1. rhombohedral V₅W₂ (R-3m, #166): r2SCAN+D3(BJ)-ATM+SOC density of states N(E) averaged over approximately E_F ± 0.2 eV 1.178 states/eV per atom
2. rhombohedral Mo₂ZnC (R-3m, #166): vdW-DF E_f -0.04 eV atom⁻¹
3. trigonal CsInBiH (P3m1, #156), +2% biaxial strain in the (0001) plane: sX-LDA (remark: doubtful: the gap is so narrow that the bands may be crossed or inverted) theoretical minimum direct energy gap 0.045 eV
4. tetragonal InCu₂Sb (P4/mmm, #123): PET-OMAD-S (machine-learned potential) (remark: doubtful: the cell is unstable against strain in DFT) elastic tensor component C11 87.49 GPa, elastic tensor component C12 104.7 GPa, elastic tensor component C13 43.82 GPa, elastic tensor component C33 153.8 GPa, elastic tensor component C44 -5.19 GPa
5. orthorhombic Cu₂SnTe₃ (Imm2, #44), at 2 GPa: PET-OMat-S (machine-learned potential) bulk elastic modulus 55 GPa
6. Al8C2S7O (Cm), +1.5% biaxial strain in the (010) plane, other dimensions held: GLLB-SC theoretical band-gap energy 3.98 eV
7. epsilon-Ti₂N, -1.2% biaxial strain in the (110) plane: r2SCAN+rVV10 density of states N(E) averaged over approximately E_F ± 0.2 eV 0.443 states/eV per atom
8. chalcopyrite BeCN₂: HSE06 theoretical band-gap energy 5.20 eV